Computed values

## the gas-phase dissociation Al(SiMe3)Cl → AlCl + SiMe3
r²SCAN-D4//ωB97X-D3(BJ) results
remark: not checked against measurements
bond dissociation energy at 0 K: 1.23 eV